Calculations on CdZn2S3 [P3m1] (-1.6% biaxial strain in the (0001) plane) with DFT-PBEsol yield a hole effective mass m<sub>h</sub>* harmonically averaged over directions of 0.478 m_0, a strain energy E<sub>s</sub> of 4.604 meV/atom and a mean in-plane stress σ<sub>∥</sub> (positive = tensile) of -2.063 GPa. Calculations on In2Si2O7 [C2/m] with DFT-PBE (remark: doubtful) yield a hole effective mass m<sub>h</sub>* harmonically averaged over directions of 2.119 m_0.